DFT results

## CeCo2Si2 (space group I4/mmm)
r2SCAN results
formation energy: -0.70 eV/atom

## Al2Hf3Zn7 (space group R-3m)
r2SCAN results
formation energy: -0.25 eV/atom

## Mn2Si2Sr (space group I4/mmm)
r2SCAN results
formation energy: -0.46 eV/atom

## Bi2Fr3In (space group Ibam)
r2SCAN+rVV10 results
formation energy: -0.48 eV/atom

## FeRuPt6 (space group C2/m)
r2SCAN results
formation energy: -0.12 eV/atom

## Mn3Ni9Ga3Al (space group Pm-3m)
r2SCAN results
formation energy: -0.37 eV/atom

## CuPd4Te (space group Cmcm)
r2SCAN results
formation energy: -0.18 eV/atom

## AgInSn (space group Cm)
r2SCAN results
formation energy: 0.05 eV/atom